First-principles data

1. ordered Mg0.8Cd0.2O (I4/m, No. 87): r²SCAN density ρ 4.73 g/cm3, decomposition energy (negative if stable) 69 meV atom⁻¹, cohesive energy of the solid 4.77 eV atom⁻¹
2. SiTeO4 (P21/m, No. 11): r²SCAN density ρ 4.36 g/cm3, decomposition energy (negative if stable) 58 meV atom⁻¹, cohesive energy of the solid 5.03 eV atom⁻¹
3. double perovskite Ba2MnMoO6 (Fm-3m, No. 225): r2SCAN+U density ρ 6.28 g/cm3, decomposition energy (negative if stable) -37 meV atom⁻¹
4. BaSr2Ca2Si2N6 (C2/c, No. 15): r²SCAN density ρ 4.22 g/cm3, decomposition energy (negative if stable) 15 meV atom⁻¹, cohesive energy of the solid 4.93 eV atom⁻¹
5. DyAl3C3 (dysprosium aluminum carbide) (R3m, No. 160): r2SCAN+rVV10 density ρ 5.30 g/cm3, decomposition energy (negative if stable) 27 meV atom⁻¹
6. ordered Mg0.75Zn0.25Te (P-43m, No. 215): r²SCAN density ρ 4.15 g/cm3, cohesive energy of the solid 2.88 eV atom⁻¹
7. ScSe (scandium monoselenide) (P63/mmc, No. 194): r²SCAN density ρ 4.98 g/cm3, decomposition energy (negative if stable) 26 meV atom⁻¹, cohesive energy of the solid 5.09 eV atom⁻¹, total density of states (TDOS) at E_F 0.58 per eV per atom
8. Sc3Zr6C8 (scandium zirconium carbide) (R3, No. 146): r²SCAN density ρ 5.46 g/cm3, decomposition energy (negative if stable) 33 meV atom⁻¹, cohesive energy of the solid 7.16 eV atom⁻¹, total density of states (TDOS) at E_F 0.13 per eV per atom
9. CaY2HfTe6 (C2/m): r2SCAN+rVV10 density ρ 5.79 g/cm3, decomposition energy (negative if stable) 43 meV atom⁻¹, cohesive energy of the solid 4.74 eV atom⁻¹
10. Mn3FeCo4 intermetallic (P4/mmm, No. 123): r²SCAN density ρ 8.25 g/cm3, decomposition energy (negative if stable) 48 meV atom⁻¹, cohesive energy of the solid 4.31 eV atom⁻¹, total density of states (TDOS) at E_F 0.64 per eV per atom
11. Ga6SnO10F2 (C2/m, No. 12): rev-vdW-DF2 density ρ 5.62 g/cm3, decomposition energy (negative if stable) 16 meV atom⁻¹
12. Ba4Lu2ScHO7I2 (I4mm, No. 107): r²SCAN density ρ 6.27 g/cm3, decomposition energy (negative if stable) 54 meV atom⁻¹, cohesive energy of the solid 5.65 eV atom⁻¹
13. Sc6Ta2C7 (scandium tantalum carbide) (P4332, No. 212): r²SCAN density ρ 6.03 g/cm3, decomposition energy (negative if stable) 43 meV atom⁻¹, cohesive energy of the solid 6.92 eV atom⁻¹, total density of states (TDOS) at E_F 0.10 per eV per atom
14. Ni3Zn18Si19P40 (P1, No. 1): r²SCAN density ρ 3.48 g/cm3, decomposition energy (negative if stable) 44 meV atom⁻¹, cohesive energy of the solid 3.67 eV atom⁻¹
15. CaCuSb (calcium copper antimonide) (P63/mmc, No. 194): r²SCAN density ρ 5.34 g/cm3, decomposition energy (negative if stable) -59 meV atom⁻¹, cohesive energy of the solid 3.63 eV atom⁻¹, total density of states (TDOS) at E_F 0.02 per eV per atom
16. Y9Co8Ga2Al5 intermetallic (Pm, No. 6): r²SCAN density ρ 5.65 g/cm3, decomposition energy (negative if stable) 76 meV atom⁻¹, cohesive energy of the solid 4.43 eV atom⁻¹, total density of states (TDOS) at E_F 0.53 per eV per atom
17. KSr4Au2Si2Cl3 (R-3m, No. 166): r2SCAN+rVV10 density ρ 4.83 g/cm3, cohesive energy of the solid 4.03 eV atom⁻¹, total density of states (TDOS) at E_F 0.172 per eV per atom
18. NaIn6Sb6 (sodium indium antimonide) (R-3m, No. 166): r2SCAN+rVV10 density ρ 5.43 g/cm3, decomposition energy (negative if stable) 29 meV atom⁻¹, cohesive energy of the solid 2.81 eV atom⁻¹, total density of states (TDOS) at E_F 0.15 per eV per atom
19. LuMnB2 (lutetium manganese boride) (Pnma, No. 62): r²SCAN density ρ 9.01 g/cm3, decomposition energy (negative if stable) 49 meV atom⁻¹, cohesive energy of the solid 5.53 eV atom⁻¹, total density of states (TDOS) at E_F 0.17 per eV per atom
20. KEuSi (Cmcm): r2SCAN+rVV10 density ρ 3.19 g/cm3, decomposition energy (negative if stable) 145 meV atom⁻¹, cohesive energy of the solid 3.04 eV atom⁻¹, total density of states (TDOS) at E_F 0.72 per eV per atom
21. MgCr5S8 (magnesium chromium sulfide) (I-4m2, No. 119): r²SCAN density ρ 3.48 g/cm3, decomposition energy (negative if stable) 19 meV atom⁻¹, cohesive energy of the solid 4.17 eV atom⁻¹
22. CsScTeSe (C2/c): r2SCAN+rVV10 density ρ 4.07 g/cm3, decomposition energy (negative if stable) 94 meV atom⁻¹, cohesive energy of the solid 4.12 eV atom⁻¹
23. Ba15Ti16N32 (barium titanium nitride) (P4mm, No. 99): r²SCAN density ρ 5.34 g/cm3, decomposition energy (negative if stable) 47 meV atom⁻¹, cohesive energy of the solid 5.57 eV atom⁻¹, total density of states (TDOS) at E_F 0.22 per eV per atom
24. Cu2ZnSiSe3S (Cm, No. 8): r²SCAN density ρ 5.02 g/cm3, decomposition energy (negative if stable) 10 meV atom⁻¹, cohesive energy of the solid 3.59 eV atom⁻¹